Calculated properties

Task: estimate the HSE06 hybrid DFT result for the ScBN$_2$ (11$\bar{2}$0) surface in P3m1 (9.1 Å film).
Answer: γ$_{surf}$ -2.17 J/m²